Relaxed structures from a DFT study of the reaction Si-O + CH3OH → Si-OCH3 + H-O of one molecule with one Si-O bond in amorphous SiO2 with one OH group to six Si (modelled as Si36O75H6)

They can include metastable forms, forms that only their symmetry keeps from distorting, and reference structures, such as a clean host or a free molecule. Many lattices were held, and may come from another functional. Learned potentials proposed many of the starting structures, and made any amorphous part.

A cell of the film after the reaction (1 C, 10 H, 76 O and 36 Si atoms), relaxed in r2SCAN+rVV10:
123
Lattice="11.7475 0.0264 -0.0917 0.0264 11.8436 -0.0586 -0.0916 -0.0584 12.0127" pbc="T T T"
O 9.801 5.683 -0.039
Si 2.687 6.388 0.103
Si 5.514 10.349 0.079
Si 10.084 7.246 0.191
O 9.182 10.618 0.23
Si 9.537 0.319 0.498
Si 10.156 4.192 0.463
O 1.901 7.763 0.45
O 0.512 9.958 0.45
O 1.893 5.099 0.638
O 4.161 6.6 0.751
O 11.116 0.413 0.868
O 5.886 11.684 0.906
O 8.788 3.511 1.009
O 4.798 9.224 0.985
Si 2.611 1.519 1.169
O 1.925 0.097 1.497
Si 0.523 11.207 1.456
O 11.319 4.257 1.581
O 1.694 2.712 1.728
O 10.602 7.519 1.693
Si 4.684 7.791 1.727
O 8.747 0.932 1.757
Si 1.19 4.234 1.797
O 4.038 1.549 1.905
O 6.545 2.23 1.917
Si 8.145 2.412 2.02
Si 5.529 0.98 2.068
O 6.141 7.417 2.325
O 3.597 7.945 2.925
O 7.397 9.736 2.856
O 0.262 10.685 2.953
H 6.843 10.501 3.078
O 1.591 4.938 3.184
Si 10.174 7.452 3.249
Si 7.143 8.216 3.33
O 8.571 7.487 3.35
O 5.691 0.204 3.497
O 8.549 2.882 3.499
H 9.369 3.384 3.612
O 10.662 6.053 3.872
O 10.897 8.649 4.04
Si 3.329 8.756 4.29
Si 0.299 9.747 4.261
O 4.181 10.119 4.266
O 1.751 9.023 4.467
H 8.515 0.483 4.69
O 4.915 2.758 4.685
O 2.224 2.927 4.747
Si 1.895 4.512 4.705
Si 4.814 11.542 4.693
O 6.508 8.128 4.815
H 5.622 3.407 4.899
O 3.541 0.659 5.104
O 7.015 4.313 5.113
H 9.977 1.352 5.227
O 9.75 4.087 5.304
O 3.18 5.25 5.327
Si 10.768 5.334 5.31
Si 3.568 2.263 5.377
H 3.284 6.21 5.448
O 11.681 10.696 5.433
C 9.002 0.968 5.542
O 3.963 7.841 5.516
O 0.551 4.797 5.578
H 6.68 5.095 5.589
Si 8.289 3.594 5.873
O 5.824 11.353 5.937
O 8.17 2.008 6.051
Si 5.529 7.852 6.05
H 9.134 0.242 6.342
O 10.395 6.38 6.464
O 5.958 6.432 6.726
H 0.459 3.527 6.916
O 3.425 2.507 6.978
O 5.681 9.009 7.144
Si -0.014 10.765 7.135
O 8.19 4.237 7.348
Si 6.182 10.541 7.287
O 11.541 3.103 7.363
O 7.77 10.516 7.522
O 0.315 0.436 7.597
O 1.139 9.753 7.608
O 8.888 8.101 7.709
O 10.33 10.367 7.706
O 5.237 4.192 7.86
Si 10.025 6.942 7.921
Si 3.778 3.554 8.134
O 2.706 4.786 8.243
Si 5.73 5.702 8.18
O 2.187 7.383 8.226
Si 8.969 9.662 8.183
Si 0.02 1.804 8.398
O 11.309 7.627 8.603
O 5.45 11.207 8.563
Si 1.964 8.918 8.688
O 3.444 9.564 8.763
Si 8.332 4.71 8.858
O 9.566 5.756 8.935
O 4.571 6.525 8.931
Si 2.979 6.206 8.975
O 10.361 1.669 9.086
O 7.004 5.604 9.156
O 3.01 0.255 9.32
Si 4.091 10.893 9.384
O 1.19 2.076 9.482
O 3.752 2.771 9.546
H 11.276 7.571 9.579
O 8.472 3.424 9.832
O 8.859 9.704 9.792
Si 2.655 1.67 10.004
O 1.351 9.045 10.183
Si 9.602 2.354 10.315
O 2.588 6.147 10.526
O 4.376 10.705 10.951
O 9.024 1.127 11.203
O 10.614 3.228 11.248
O 11.2 7.725 11.242
Si 8.326 9.503 11.295
O 6.737 9.701 11.372
O 2.705 1.605 11.598
Si 0.786 8.61 11.615
O 8.664 8.012 11.831

A cell of the film after the gas was taken out (6 H, 75 O and 36 Si atoms), relaxed in r2SCAN+rVV10:
117
Lattice="11.7475 0.0264 -0.0917 0.0264 11.8436 -0.0586 -0.0916 -0.0584 12.0127" pbc="T T T"
Si 2.796 6.449 0.048
Si 5.586 10.445 0.083
O 9.121 10.745 0.245
Si 9.979 7.414 0.332
O 1.951 7.79 0.393
O 0.499 9.962 0.439
O 2.023 5.127 0.529
O 9.592 5.864 0.468
Si 9.5 0.426 0.621
O 4.261 6.668 0.713
O 11.117 0.471 0.799
Si 10.022 4.333 0.774
O 4.935 9.275 0.978
O 6.004 11.739 0.956
Si 2.718 1.557 1.092
O 1.958 0.147 1.284
Si 0.548 11.277 1.368
O 11.447 4.338 1.517
O 1.778 2.748 1.615
O 8.903 3.605 1.699
Si 1.304 4.28 1.69
Si 4.764 7.846 1.708
O 10.434 8.041 1.742
O 4.093 1.53 1.937
O 8.896 0.97 2.026
O 6.636 2.221 2.125
Si 5.593 0.988 2.15
O 6.194 7.449 2.368
Si 8.211 2.365 2.504
O 3.6 8 2.831
O 7.485 9.763 2.803
O 0.35 10.869 2.917
O 1.743 4.979 3.074
H 6.986 10.551 3.071
Si 10.177 7.778 3.308
Si 7.176 8.284 3.366
O 5.709 0.171 3.559
O 8.595 7.537 3.558
O 10.977 6.441 3.728
O 8.365 2.549 4.114
O 10.774 9.027 4.125
Si 3.264 8.773 4.2
Si 0.325 9.963 4.249
O 4.141 10.114 4.25
O 1.688 9.056 4.349
O 2.235 2.885 4.561
Si 1.906 4.471 4.589
O 6.969 4.625 4.678
Si 4.805 11.499 4.726
O 6.433 8.338 4.801
O 4.929 2.671 4.862
H 5.343 3.548 4.889
O 9.654 4.608 5.016
O 3.519 0.61 5.111
Si 10.9 5.6 5.104
Si 8.281 3.788 5.164
H 6.682 5.395 5.2
O 3.156 5.183 5.314
Si 3.471 2.206 5.356
O 0.511 4.712 5.392
H 3.258 6.15 5.384
O 3.867 7.818 5.407
O 0.158 10.902 5.547
Si 5.418 7.883 5.953
O 5.777 11.283 5.997
O 10.722 6.669 6.296
O 5.895 6.412 6.446
O 8.142 3.448 6.757
O 3.105 2.476 6.921
H 0.221 3.342 6.92
O 5.506 8.932 7.157
Si 0.034 10.751 7.155
Si 6.153 10.413 7.31
O 11.371 2.909 7.436
O 5.054 4.117 7.408
O 7.745 10.25 7.453
O 10.331 10.243 7.522
O 1.141 9.661 7.583
Si 5.704 5.535 7.813
Si 10.146 6.734 7.805
O 0.326 0.325 7.892
O 9.033 7.937 7.882
Si 3.656 3.549 7.978
Si 8.345 4.209 8.188
O 2.64 4.798 8.229
O 9.565 5.264 8.159
O 2.308 7.409 8.188
Si 9.024 9.548 8.151
O 7.093 5.197 8.516
Si 0.065 1.754 8.588
O 5.514 11.101 8.624
Si 1.97 8.898 8.714
O 4.693 6.357 8.757
O 11.381 7.057 8.777
Si 3.075 6.201 8.911
O 3.408 9.594 8.925
O 3.116 0.323 9.283
O 3.893 2.827 9.405
O 8.464 3.111 9.372
Si 4.129 10.922 9.448
O 10.595 1.612 9.541
O 1.349 2.197 9.469
H 11.214 7.165 9.732
O 8.954 9.829 9.748
Si 2.815 1.752 9.962
O 1.202 8.971 10.136
Si 9.496 2.4 10.402
O 2.785 6.24 10.476
O 4.381 10.842 11.033
Si 8.344 9.647 11.231
O 6.752 9.853 11.242
O 8.854 1.299 11.414
O 10.124 3.546 11.358
O 11.168 7.644 11.368
O 2.958 1.724 11.552
Si 0.742 8.585 11.62
O 8.62 8.135 11.74

A cell of the film with the gas or its products, at a minimum along the reaction's path (1 C, 10 H, 76 O and 36 Si atoms), relaxed in r2SCAN+rVV10:
123
Lattice="11.6697 0.0801 -0.1627 0.0801 11.7104 -0.3259 -0.1618 -0.3244 12.2447" pbc="T T T"
O 9.468 11.614 -0.37
H 11.258 4.312 -0.101
O 7.973 6.823 -0.111
Si 1.822 4.254 0.164
H 5.205 7.758 0.19
O 1.524 8.607 0.167
O 0.126 0.678 0.359
Si 1.665 1.118 0.383
O 9.71 2.469 0.432
Si 5.399 2.603 0.416
O 7.014 2.604 0.577
O 1.709 2.705 0.594
O 4.875 1.076 0.749
Si 10.305 0.97 0.765
Si 8.312 6.998 1.447
O 4.73 3.574 1.519
O 2.441 5.005 1.462
O 2.447 0.406 1.61
O 9.748 6.282 1.753
Si 1.317 8.635 1.786
O 4.57 10.562 1.831
Si 4.033 0.381 1.963
O 8.473 8.53 2.006
O 0.591 7.234 2.177
O 0.352 9.871 2.164
Si 3.699 4.509 2.339
O 7.09 6.313 2.291
O 10.294 0.809 2.368
O 2.759 8.744 2.514
O 5.357 8.26 2.709
O 4.49 5.814 2.79
Si 10.951 6.75 2.759
H 0.563 10.539 2.831
Si 4.206 9.371 2.866
Si 5.749 6.738 3.093
O 4.258 1.18 3.328
Si 9.034 8.819 3.515
O 3.163 3.629 3.582
O 11.343 5.456 3.625
O 10.371 7.926 3.721
Si 10.707 1.315 3.841
O 11.005 2.901 3.847
O 9.291 10.365 3.845
Si 3.772 2.336 4.332
O 0.421 0.448 4.423
O 4.211 9.941 4.384
Si 10.735 4.314 4.573
O 7.954 8.327 4.6
O 5.996 6.607 4.687
O 9.544 1.038 4.931
O 9.141 4.506 4.9
Si 8.707 11.439 4.922
O 7.076 0.015 4.956
O 5.098 2.744 5.137
O 2.61 1.76 5.286
H 6.362 -0.021 5.608
Si 7.069 7.43 5.574
Si 1.457 0.704 5.661
O 2.222 10.998 5.744
Si 3.75 10.445 5.841
O 11.497 4.41 6.002
Si 8.335 4.795 6.29
O 7.943 6.356 6.391
Si 5.513 3.398 6.542
O 7.057 3.846 6.456
O 8.933 10.947 6.46
O 6.332 8.428 6.581
O 4.634 -0.035 6.664
O 4.529 4.662 6.777
O 0.632 1.348 6.87
O 3.888 9.256 6.931
O 9.35 4.563 7.538
Si 10.973 4.588 7.525
Si 5.116 8.446 7.632
O 5.332 2.278 7.698
O 11.18 10.332 7.691
Si 9.832 11.235 7.772
Si 4.004 5.504 8.047
O 2.397 5.745 7.987
O 4.655 6.974 8.05
O 1.117 8.134 7.958
Si 4.765 0.824 8.066
O 10.129 1.104 8.104
O 11.482 5.968 8.17
Si -0.074 1.691 8.273
O 11.508 3.349 8.389
Si 1.213 6.644 8.591
Si 0.659 9.504 8.706
O 3.327 0.892 8.812
O 1.955 10.453 8.878
O 5.807 0.056 9.025
O 5.681 9.156 8.953
H 8.168 5.712 9.121
O 9.096 10.897 9.162
O 4.414 4.634 9.319
O 0.782 1.099 9.484
O 7.337 5.794 9.609
Si 2.14 0.257 9.707
Si 5.775 10.536 9.763
O 1.418 6.867 10.211
O 0.097 9.118 10.189
Si 8.427 11.469 10.517
O 4.434 10.588 10.647
O 8.076 1.364 10.68
H 5.27 7.467 10.659
O 7.067 10.63 10.722
Si 4.318 4.399 10.916
H 2.845 6.435 11.011
Si 0.456 7.855 11.142
O 4.743 2.767 11.207
O 2.68 4.141 11.191
Si 7.276 5.311 11.152
O 2.309 0.374 11.301
H 4.396 11.303 11.306
O 8.237 3.995 11.351
O 3.74 6.231 11.369
O 10.773 7.17 11.395
H 3.87 8.294 11.401
C 4.54 7.436 11.468
O 5.757 4.97 11.559
H 10.919 6.255 11.704
Si 8.158 2.474 11.872
O 0.164 4.491 12.067

A cell of the film after the reaction (1 C, 10 H, 76 O and 36 Si atoms), relaxed in r2SCAN+rVV10:
123
Lattice="11.6697 0.0801 -0.1627 0.0801 11.7104 -0.3259 -0.1618 -0.3244 12.2447" pbc="T T T"
O 9.481 11.588 -0.421
H 11.154 6.549 -0.323
O 8.025 6.841 -0.181
O 1.639 8.532 0.124
O 0.194 0.545 0.322
Si 1.701 1.094 0.347
Si 1.501 4.243 0.269
H 10.908 4.28 0.322
O 11.663 4.888 0.368
H 4.069 7.718 0.427
O 9.837 2.398 0.479
Si 5.541 2.763 0.545
O 1.629 2.671 0.585
Si 10.377 0.866 0.741
O 7.161 2.823 0.658
O 5.005 1.238 0.797
O 2.471 4.989 1.318
Si 8.279 7.027 1.398
O 2.564 0.417 1.526
O 4.866 3.675 1.676
Si 1.378 8.646 1.733
O 9.707 6.327 1.762
O 4.681 10.683 1.892
Si 4.131 0.489 1.961
O 8.42 8.55 1.987
O 0.391 9.895 2.011
O 7.002 6.347 2.16
O 0.638 7.266 2.193
O 10.349 0.676 2.341
Si 3.689 4.6 2.288
O 2.799 8.861 2.492
Si 10.957 6.788 2.719
O 5.388 8.35 2.737
H 0.532 10.511 2.742
O 4.361 5.971 2.754
Si 4.249 9.474 2.882
Si 5.702 6.792 3.025
O 4.209 1.295 3.344
O 3.096 3.734 3.534
Si 9.003 8.826 3.492
O 11.321 5.481 3.586
O 10.962 2.884 3.683
O 10.382 7.987 3.663
Si 10.702 1.29 3.789
O 9.215 10.377 3.83
Si 3.677 2.453 4.327
O 0.403 0.458 4.449
O 4.24 10.005 4.418
Si 10.712 4.281 4.453
O 6.004 6.564 4.6
O 7.967 8.283 4.595
O 9.119 4.471 4.801
O 7.036 0.097 4.94
O 9.52 1.06 4.871
Si 8.664 11.479 4.891
O 4.952 2.874 5.205
O 2.514 1.858 5.276
Si 7.046 7.376 5.528
H 6.336 0.061 5.607
Si 1.434 0.735 5.683
O 2.255 11.057 5.756
O 11.492 4.283 5.877
Si 3.775 10.495 5.877
Si 8.322 4.736 6.197
O 7.899 6.282 6.341
O 7.07 3.758 6.412
O 8.885 11.002 6.434
O 6.291 8.347 6.545
Si 5.499 3.445 6.595
O 4.654 0.013 6.735
O 0.597 1.291 6.93
O 4.677 4.787 6.951
O 3.918 9.312 6.977
O 9.37 4.52 7.423
Si 10.996 4.567 7.388
Si 5.159 8.505 7.671
O 5.286 2.337 7.765
O 2.4 5.884 7.808
O 11.056 10.368 7.791
Si 9.722 11.29 7.784
O 11.488 5.989 7.936
O 1.044 8.217 7.913
Si 4.666 0.897 8.126
O 10.041 1.158 8.112
Si 11.521 1.796 8.128
Si 3.97 5.635 8.12
O 4.663 7.084 8.231
O 11.51 3.384 8.335
Si 1.175 6.701 8.462
O 3.156 1.003 8.718
Si 0.578 9.536 8.738
H 8.906 5.588 8.848
O 5.85 9.286 8.89
O 1.854 10.526 8.862
O 8.898 10.978 9.13
O 5.55 0.181 9.26
O 4.079 4.806 9.492
O 0.642 1.145 9.566
Si 2.025 0.336 9.659
O 8.82 6.071 9.685
Si 5.678 10.552 9.868
O 1.369 6.787 10.093
O 0.11 9.064 10.225
O 6.507 4.976 10.33
H 1.795 5.032 10.627
O 4.345 10.246 10.711
O 8.073 1.44 10.762
Si 5.005 4.591 10.794
O 6.962 10.752 10.828
Si 8.266 -0.184 10.871
Si 7.969 5.418 10.871
H 3.926 7.251 10.907
O 1.804 4.131 10.989
Si 0.522 7.774 11.13
H 3.812 10.961 11.092
O 2.375 0.403 11.24
O 4.941 3.052 11.341
O 8.637 4.032 11.445
O 10.88 7.11 11.518
C 4.466 6.996 11.825
H 5.466 7.442 11.795
Si 8.315 2.535 11.942
O 4.554 5.571 12

A cell of the film with the gas or its products, at a minimum along the reaction's path (1 C, 10 H, 76 O and 36 Si atoms), relaxed in r2SCAN+rVV10:
123
Lattice="11.6697 0.0801 -0.1627 0.0801 11.7104 -0.3259 -0.1618 -0.3244 12.2447" pbc="T T T"
O 9.495 11.614 -0.389
H 10.745 7.071 -0.282
Si 8.077 2.766 -0.106
O 0.505 5.301 -0.07
O 7.706 6.986 -0.128
O 11.671 1.161 0.069
O 1.804 2.933 0.058
O 1.685 8.297 0.123
Si 1.581 1.352 0.221
Si 1.868 4.541 0.25
Si 5.202 2.494 0.535
O 4.695 0.959 0.737
Si 10.244 0.998 0.793
O 9.404 2.407 0.758
O 6.78 2.521 0.826
Si 8.171 7.11 1.408
O 9.64 6.413 1.463
O 2.234 0.769 1.596
O 4.456 3.429 1.594
Si 1.325 8.512 1.695
O 2.223 4.848 1.799
O 0.473 9.878 1.819
O 4.131 10.521 1.787
Si 3.767 0.381 1.956
O 8.367 8.599 2.052
O 0.465 7.226 2.151
O 10.419 0.579 2.334
O 7.056 6.33 2.321
Si 3.584 4.417 2.528
O 5.238 8.21 2.491
Si 10.811 6.648 2.58
H 0.546 10.451 2.595
O 2.64 8.57 2.651
O 4.48 5.708 2.795
Si 4.079 9.281 2.83
Si 5.66 6.749 3.046
O 11.141 5.202 3.166
O 4.162 1.096 3.33
Si 8.993 8.754 3.56
O 11.264 2.679 3.693
O 10.19 7.665 3.696
Si 10.899 1.112 3.773
O 3.202 3.58 3.851
O 9.479 10.235 3.935
O 0.586 0.183 4.324
Si 10.771 4.105 4.265
Si 3.775 2.192 4.44
O 4.342 9.795 4.353
O 9.175 4.078 4.635
O 5.854 6.758 4.656
O 7.859 8.419 4.65
O 7.259 -0.025 4.864
O 9.754 0.937 4.902
Si 8.871 11.384 4.927
O 5.148 2.496 5.205
O 2.652 1.553 5.397
H 6.524 -0.039 5.489
Si 7.105 7.31 5.52
Si 1.548 0.401 5.626
O 11.571 4.491 5.61
O 2.344 10.717 5.713
Si 3.894 10.236 5.841
O 8.083 6.105 5.909
Si 8.443 4.539 6.018
O 7.135 3.684 6.366
O 4.772 11.517 6.367
O 9.004 10.997 6.499
Si 5.614 3.217 6.561
O 0.602 0.932 6.787
O 4.625 4.481 6.818
O 6.587 8.03 6.852
O 4.131 9.022 6.895
O 9.501 4.375 7.229
Si 11.109 4.572 7.163
O 5.53 2.101 7.736
O 11.527 6.009 7.734
Si 5.257 8.2 7.742
O 2.424 5.758 7.791
O 11.162 10.328 7.833
Si 9.866 11.3 7.834
O 1.181 8.18 7.876
O 0.154 3.244 8.043
Si 3.969 5.348 8.017
Si 4.888 0.665 8.086
O 10.229 1.157 8.148
Si 0.059 1.65 8.111
O 4.757 6.742 8.196
Si 1.209 6.641 8.404
Si 0.757 9.521 8.691
O 2.028 10.521 8.701
O 3.499 0.876 8.888
O 5.888 -0.179 9.022
O 5.745 8.936 9.082
O 9.016 11.063 9.177
O 4.123 4.387 9.299
H 7.595 6.496 9.306
O 0.963 1.236 9.365
Si 2.219 0.267 9.663
O 7.69 5.617 9.696
H 9.596 2.845 9.8
Si 5.796 10.362 9.824
O 10.512 4.714 9.942
H 9.629 5.121 9.855
O 1.27 6.711 10.027
H 11.333 2.873 10.214
O 0.4 9.147 10.223
C 10.372 3.354 10.372
O 4.413 10.464 10.629
O 7.072 10.534 10.799
Si 8.274 -0.217 10.906
O 7.864 1.376 10.897
Si 4.313 4.258 10.882
H 11.536 5.04 11.139
Si 0.565 7.766 11.071
Si 7.146 5.372 11.214
O 2.219 0.274 11.278
O 4.698 2.716 11.286
O 5.545 5.208 11.337
O 10.717 7.458 11.32
H 4.361 11.135 11.331
H 10.179 3.328 11.441
O 2.963 4.728 11.603
O 7.873 3.992 11.669

A cell of the film with the gas or its products, at a minimum along the reaction's path (1 C, 10 H, 76 O and 36 Si atoms), relaxed in r2SCAN+rVV10:
123
Lattice="11.6697 0.0801 -0.1627 0.0801 11.7104 -0.3259 -0.1618 -0.3244 12.2447" pbc="T T T"
H 10.627 7.206 -0.247
Si 8.425 3.015 0.034
O 9.554 0.13 0.113
Si 2.084 4.476 0.113
O 7.793 7.111 0.156
O 1.575 8.522 0.238
Si 1.819 1.315 0.434
O 1.979 2.907 0.438
O 0.267 0.975 0.62
Si 5.58 2.565 0.624
O 9.797 2.65 0.836
O 5.11 1.015 0.858
Si 10.436 1.146 1.021
O 7.148 2.648 0.97
O 2.598 5.161 1.492
O 4.752 3.569 1.556
O 2.641 0.636 1.652
O 9.697 6.343 1.729
Si 8.204 7.012 1.708
Si 1.275 8.506 1.832
O 4.53 10.511 1.913
Si 4.188 0.373 2.048
O 0.212 9.692 2.128
O 0.631 7.035 2.15
Si 3.69 4.428 2.421
O 7.021 6.172 2.464
O 8.371 8.402 2.544
O 10.385 0.765 2.592
O 5.16 8.054 2.606
Si 10.985 6.544 2.717
O 2.642 8.753 2.659
Si 4.153 9.279 2.904
H 0.09 10.061 3.013
O 4.513 5.54 3.22
Si 5.671 6.654 3.24
O 4.524 1.227 3.389
O 2.909 3.378 3.369
O 11.219 5.088 3.383
O 10.599 7.689 3.805
Si 9.2 8.487 3.949
Si 10.531 1.104 4.157
Si 3.383 2.071 4.185
O 8.789 4.2 4.256
O 9.437 10.023 4.342
O 2.195 1.02 4.42
O 10.959 2.651 4.376
O 4.318 9.803 4.428
Si 10.419 4.183 4.457
O 5.976 6.87 4.802
O 7.074 10.956 4.931
O -0.051 0.006 5.005
O 9.129 0.854 4.958
O 8.436 7.745 5.141
Si 8.641 11.135 5.208
O 6.339 3.531 5.264
H 6.355 11.391 5.412
Si 1.426 0.287 5.624
O 3.895 2.594 5.599
Si 7.838 4.077 5.59
Si 7.205 6.997 5.831
O 2.271 10.641 5.784
O 10.679 4.833 5.905
Si 3.865 10.265 5.904
H 8.757 2.172 6.227
Si 5.124 3.315 6.324
O 7.683 5.525 6.307
O 8.541 3.038 6.616
O 4.557 -0.066 6.685
O 1.355 1.332 6.847
O 4.641 4.773 6.831
O 8.992 11.024 6.787
O 6.724 7.934 7.029
O 4.283 9.114 6.962
O 5.518 2.266 7.508
Si 10.948 4.816 7.488
O 10.65 1.141 7.708
O 11.354 10.305 7.756
Si 10.159 11.398 7.839
Si 5.401 8.316 7.857
Si 4.909 0.853 8.013
Si 0.387 1.854 8.026
O 0.192 3.438 7.972
O 0.041 6.114 7.961
O 1.518 8.252 8.1
Si 4.169 5.477 8.206
O 2.566 5.708 8.243
O 4.764 6.951 8.412
O 9.663 4.809 8.479
Si 1.37 6.716 8.617
H 9.556 2.722 8.692
Si 0.936 9.621 8.755
O 2.125 10.712 8.791
O 6.04 0.067 8.85
O 3.614 1.077 8.962
O 5.925 9.203 9.077
C 9.315 3.629 9.232
O 4.688 4.427 9.313
O 9.603 11.495 9.342
O 1.07 1.467 9.432
H 8.239 3.639 9.382
H 8.336 5.827 9.381
Si 2.325 0.472 9.731
Si 6.048 10.664 9.722
O 7.504 5.955 9.871
H 9.847 3.664 10.186
O 1.197 6.801 10.245
O 0.425 9.296 10.263
O 4.72 10.822 10.611
O 7.392 10.851 10.593
Si 4.639 4.191 10.896
Si 8.609 0.089 10.962
O 8.213 1.68 10.988
H 0.609 5.359 11.102
Si 0.488 7.965 11.18
O 2.339 0.415 11.336
O 5.11 2.678 11.325
O 3.098 4.431 11.283
Si 7.259 5.554 11.403
O 10.648 7.61 11.388
O 5.674 5.222 11.606
H 4.662 -0.259 11.678
O 0.508 4.704 11.82
O 8.137 4.245 11.871

A cell of the film after the reaction (1 C, 10 H, 76 O and 36 Si atoms), relaxed in r2SCAN+rVV10:
123
Lattice="11.6697 0.0801 -0.1627 0.0801 11.7104 -0.3259 -0.1618 -0.3244 12.2447" pbc="T T T"
H 10.57 7.307 -0.215
O 9.524 0.114 0.048
Si 8.388 2.97 0.023
O 7.682 7.088 0.131
Si 2.056 4.47 0.165
O 1.53 8.578 0.214
Si 1.8 1.323 0.423
O 0.253 0.917 0.465
O 1.858 2.92 0.538
Si 5.564 2.482 0.619
O 5.084 0.937 0.848
O 9.79 2.619 0.777
Si 10.446 1.113 0.933
O 7.132 2.558 0.968
O 2.662 5.158 1.502
O 2.598 0.612 1.64
O 4.736 3.482 1.554
O 9.664 6.386 1.623
Si 8.161 7.029 1.669
Si 1.237 8.498 1.81
O 4.473 10.451 1.888
Si 4.143 0.316 2.033
O 0.605 7.012 2.079
O 0.174 9.675 2.13
Si 3.71 4.366 2.434
O 10.484 0.728 2.494
O 7.029 6.164 2.476
O 5.101 7.976 2.548
O 8.338 8.426 2.487
Si 10.943 6.539 2.634
O 2.597 8.711 2.654
Si 4.118 9.214 2.879
H 0.026 10.012 3.023
O 4.56 5.446 3.249
Si 5.658 6.618 3.233
O 11.123 5.067 3.275
O 4.487 1.158 3.378
O 2.894 3.326 3.363
O 10.583 7.696 3.715
Si 9.185 8.495 3.889
Si 10.533 1.081 4.064
Si 3.348 2.007 4.175
O 10.985 2.625 4.267
O 8.769 4.13 4.311
O 9.415 10.009 4.333
O 2.161 0.957 4.412
Si 10.401 4.133 4.383
O 4.328 9.716 4.406
O 9.089 0.85 4.745
O 11.577 0.052 4.817
O 5.937 6.911 4.788
O 7.07 10.944 4.913
O 8.447 7.68 5.047
Si 8.641 11.199 5.129
O 6.304 3.504 5.237
H 6.361 11.463 5.313
Si 1.396 0.179 5.594
O 3.867 2.527 5.586
Si 7.793 4.041 5.631
O 2.241 10.514 5.707
O 10.774 4.789 5.806
Si 7.205 7.008 5.776
Si 3.841 10.18 5.872
Si 5.102 3.253 6.297
O 7.623 5.534 6.277
O 4.489 -0.137 6.669
O 8.356 3.011 6.725
O 9.047 11.172 6.696
O 4.582 4.693 6.83
O 1.371 1.141 6.876
O 4.261 9.027 6.946
O 6.784 8.012 6.955
Si 11.176 4.748 7.344
O 5.515 2.197 7.462
H 8.877 3.418 7.455
O 11.383 10.487 7.725
O 10.643 1.344 7.786
O 0.547 3.456 7.772
Si 5.446 8.295 7.8
Si 10.156 11.56 7.791
O 0.121 6.085 7.924
Si 4.897 0.795 7.97
Si 0.477 1.866 7.997
O 1.442 8.33 8.08
O 9.858 4.462 8.244
Si 4.206 5.45 8.199
O 2.654 5.877 8.272
O 5.007 6.841 8.367
Si 1.381 6.797 8.612
Si 0.897 9.712 8.747
O 6.021 -0.014 8.793
O 2.14 10.737 8.843
O 3.643 1.083 8.948
O 5.921 9.141 9.069
O 4.661 4.399 9.331
O 1.116 1.515 9.435
H 6.888 6.31 9.358
O 9.469 -0.177 9.603
C 10.007 4.196 9.646
Si 2.361 0.511 9.739
Si 6.029 10.62 9.691
H 9.177 3.556 9.924
H 10.951 3.683 9.862
O 7.479 5.762 9.892
H 9.963 5.134 10.2
O 1.152 6.868 10.231
O 0.35 9.358 10.237
O 4.698 10.774 10.575
O 7.368 10.831 10.561
Si 8.571 0.09 10.907
O 8.161 1.679 10.947
Si 4.576 4.107 10.906
H 0.632 5.435 11.181
Si 0.431 8.032 11.161
O 2.422 0.522 11.343
O 5.089 2.606 11.321
O 3.024 4.305 11.263
H 4.718 11.389 11.328
Si 7.144 5.485 11.441
O 10.596 7.665 11.371
O 5.561 5.154 11.671
O 8.055 4.207 11.898
O 0.512 4.795 11.909
